DFT results

r²SCAN gives the (011) surface of BaZn2O3 (space group No. 71) (another cut) (remark: may be polar) a surface energy σ of 2.03 J m⁻².